Calculated properties

orthorhombic BaAgZn2Ga in Imm2, no. 44, at 2 GPa
functional: DFT-r2SCAN
a-axis lattice constant: 4.634 angstrom
length of lattice vector b: 4.700 angstrom
unit-cell edge length c: 10.02 angstrom
mass density: 6.783 g/cm3
average distance from each atom to its closest neighbor: 2.749 angstrom

monoclinic HfVSi2O7 in C2, no. 5
functional: DFT-r2SCAN
maximum atom-resolved spin moment: 2.404 μ_B

monoclinic Y2ZrZn3 in C2/m, no. 12
functional: DFT (LDA)
average DOS within approximately ±0.4 eV of the Fermi level: 0.939 states/eV per atom

monoclinic BiSb3Se4Te2 in Pm, no. 6
functional: vdW-DF3-opt1
formation enthalpy: -0.21 eV/atom

monoclinic Gd6As2PSb3 in C2/m, no. 12
functional: DFT-PBEsol
lowest q = 0 optical phonon frequency ν_opt (minus sign if imaginary): 71.19 cm-1

rhombohedral ordered BaS0.25Se0.75 in R-3m, no. 166
functional: TASK
average electron effective mass: 0.44 m_e

orthorhombic Au2Ag in Immm, no. 71
functional: DFT-r2SCAN
average DOS within approximately ±0.2 eV of the Fermi level: 0.260 states/eV per atom
mean Fermi speed: 12.22 10⁵ m/s
arithmetic mean of the Voigt and Reuss shear moduli: 26.66 GPa
E_Hill: 75.09 GPa
Poisson's ratio (Voigt–Reuss–Hill average): 0.408
isotropic aggregate VP: 3.290 km/s

tetragonal Pb3HgS4 in P4/mmm, no. 123
functional: HISS
bulk modulus K: 57 GPa

hexagonal Sc3O in P63/mcm, no. 193
functional: DFT-PBEsol
remark: doubtful: the average over energy may be far from the value at the Fermi level itself, and can even change the other way
average DOS within approximately ±0.2 eV of the Fermi level: 1.014 states/eV per atom

double perovskite LiBa2ReO6
functional: DSH
calculated minimum direct band gap: 4.031 eV

orthorhombic Cs2ZnCl2F3 in Cmmm, no. 65
functional: DFT-HSE06
calculated bandgap: 0.00 eV

rhombohedral InBPSb in R3m, no. 160, -0.5% uniaxial strain along [0001]
functional: DFT (LDA)
calculated minimum direct band gap: 0.576 eV